Q: What does r2SCAN ΔSCF on r2SCAN+rVV10 geometries give for a C atom (in C2H6N; bonded to 3 H and N; one of 4 alike) of the adsorbed product of the step Hf(NMe2)3* → Hf(NMe2)2* + NMe2* (earlier: Hf(NMe2)4 dissociates at its bond to NMe2) on bare monoclinic-phase HfO2 (-111) substrate (adsorption density 0.76 nm⁻²) (remark: its lab check passed, but had no case like this; the product may have lower forms)?
A: The C 1s binding energy (referenced to the vacuum level of the adsorbate-free surface, calibrated to one measured line) is 290.17 eV.